Simulation summary

r2SCAN+rVV10 gives the Pmn2_1 Ag3PSe4(010)/P-6m2 InSe(0001) interface a work of separation per unit area of 0.26 J/m2, a shortest interfacial contact distance of 3.52 Å and a dipole-induced potential shift at the interface of 0.12 eV.